V_O filled by one H in amorphous In-Ga-O, In:Ga = 1:5, mean value over the sites | HISS (remark: a learned potential made the glass; not checked against measurements; some of its traps are shallow in r2SCAN, and may ionise in a larger cell) | (+1/-1) transition level below the conduction band: -0.02 eV | E_CBM − ε(+1/-1), with any energy-lowering hop made in each charge state: -0.11 eV
Cu2O(100) with bridging OH at an areal density of 5.6/nm², standing in for copper's native oxide, reaction Ru(EtCp)2 → C14H17Ru* + H* (by C-H scission, and then H2O leaves to the gas; Ru(EtCp)2 = bis(ethylcyclopentadienyl)ruthenium) at a full inhibitor layer of ethanol (bound by EtOH + OH* → C2H5O* + H2O; 5.6 per nm²), less one molecule per cell,, cell footprint 1.43 nm², gas pressure set to 10 Pa | transition-state theory on optB88-vdW//r2SCAN+rVV10 (remark: not checked against measurements; from a constrained structure, not a true saddle; the highest top is that of the by-product's leaving; with estimated vibrations) | log10 of the net rate per site in s⁻¹ at 150 °C, ignoring competing reactions: -12.1 | log10 of the net rate per site in s⁻¹ at 250 °C, ignoring competing reactions: -9.9 | log10 of the net rate per site in s⁻¹ at 350 °C, ignoring competing reactions: -8.3
AlBr on Mo(110) | rev-vdW-DF2 (remark: this method missed its lab check; some starts fell apart, so it may be short-lived) | Ead (negative = bound): -2.73 eV | formation energy referenced to solid Al and gas-phase HBr and H2: -2.35 eV
clean Si(111)-2×2 with adatoms, band of the umbrella of SiH3 bonded to Si (one mode per cell) at the reacting site after the step SiH4(g) → SiH3* + H* (at an adatom and the nearest rest atom (bare Si and bare Si)), 1.5 nm² supercell | PBEsol (remark: not checked against measurements; the product may have lower forms) | infrared intensity I⊥ (per cell, field perpendicular to the surface plane): 71 km/mol
gaseous AlH(NCO), name: hydrido(isocyanato)aluminium | ωB97M-V without VV10//ωB97X-D3(BJ) (remark: not checked against measurements) | mean static electronic polarisability: 8.82 Å3
single gas-phase pair of neutral Br and Nb atoms, lowest-energy state found, classical scattering from the repulsive branch, as a function of c.m. collision energy | scalar-relativistic MP2 (remark: not checked against measurements; less sure, as one determinant describes the pair poorly) | cross section for momentum transfer at an energy of 100 eV: 4.74 Å² | cross section for momentum transfer at an energy of 300 eV: 2.95 Å² | cross section for momentum transfer at an energy of 1000 eV: 1.55 Å² | cross section for momentum transfer at an energy of 3000 eV: 0.822 Å²
amorphous 1:1:2 indium-gallium-zinc oxide, In atom (bonded to 5 O; 1.83 Å from the defect) at an O vacancy (charge 0; the missing O was bonded to 1 In, 1 Ga and 2 Zn; nearest metals Ga at 1.7 Å, Zn at 1.7 Å, In at 1.8 Å, Zn at 2.3 Å and In at 3.4 Å) | HSE06 on r2SCAN geometries (remark: such values missed their lab check, which had only other elements; a learned potential made the glass; the sign means little, as η is near 1) | ¹¹⁵In NMR quadrupolar coupling parameter C_Q: 207 MHz
the gas-phase dissociative electron attachment e⁻ + Cu(acac)(CNMe) → Cu(CNMe) + acac⁻, CNMe: methyl isocyanide, acac: acetylacetonato | r2SCAN-D4//ωB97X-D3(BJ) (remark: not checked against measurements) | thermodynamic threshold energy at 0 K: 1.83 eV